Calculated properties

With r2SCAN+D3(BJ)-ATM, we obtain for a CuPtMg$_{4}$(100) slab in I422, No. 97 (d$_{slab}$ = 9.6 Å) a surface energy of 1.4 J/m2.